{"formula": "As4 Hf4 Ir1 Rh3", "sg": "P4̄3m", "xc": "r²SCAN", "hole mass (harmonic mean over directions) [m_e]": 0.216, "shear modulus (Hill average) [GPa]": 63.30, "Young's modulus (Hill average) [GPa]": 168.9, "energy of mixing from HfRhAs and HfIrAs in the F-43m structure [meV/atom]": 0.528, "Poisson's ratio (Hill average)": 0.335, "longitudinal speed of sound in a polycrystal [km/s]": 4.735}
{"formula": "Mg1 Pb4 S4 Se4 Sn2 Zn1", "sg": "Pm", "xc": "GGA-PBEsol", "remark": "doubtful: the gap is so narrow that the bands may be inverted", "hole mass (harmonic mean over directions) [m_e]": 0.180}